Computed values

HSE06 hybrid DFT run on ZrO2 (space group P42/nmc, #137), substitutional iron impurity at the zirconium site (Fe(Zr)) (remark: this charge state isn't settled) finished: distance from the Fe atom to its nearest neighbour, O (charge +6) = 1.74 Å, displacement of the Fe atom from the lattice site (charge +6) = 0.82 Å, distance from the Fe atom to its nearest neighbour, O (charge +3) = 1.78 Å, displacement of the Fe atom from the lattice site (charge +3) = 0.71 Å, distance from the Fe atom to its nearest neighbour, O (charge -1) = 1.94 Å, displacement of the Fe atom from the lattice site (charge -1) = 0.00 Å